Crystal; System; Functional; Remark; Segregation energy from a substitutional site in bulk Ru (negative if bound) (most stable site) [eV]
Mo at the (11-22)[1-100] symmetric tilt grain boundary in hcp Ru; one solute atom per 0.95 nm²; r²SCAN; this method missed its lab check; -0.15